DFT results

- ordered GaTe₀.₅Se₀.₅ [P6₃mc], biaxial ε_∥ = -3%, (0001) plane: DFT-LDA E_strained − E_unstrained 17.03 meV atom⁻¹, mean in-plane normal stress in the tension-positive convention -3.604 GPa
- kesterite-type Cu₂ZnSnSe₄, biaxial ε_∥ = -0.75%, (001) plane: PET-OMAD-S+D3(BJ) (machine-learned potential) E_strained − E_unstrained 0.509 meV atom⁻¹, mean in-plane normal stress in the tension-positive convention -0.490 GPa
- ordered Si₀.₅Ge₀.₅ [P2₁/m], biaxial ε_∥ = +2%, (001) plane: Tersoff (force field) E_strained − E_unstrained 9.690 meV atom⁻¹, mean in-plane normal stress in the tension-positive convention 3.538 GPa
- V₂CSi [R3̄m], biaxial ε_∥ = +0.75%, (0001) plane: SevenNet-l3i5 (machine-learned potential) E_strained − E_unstrained 0.820 meV atom⁻¹, mean in-plane normal stress in the tension-positive convention 1.525 GPa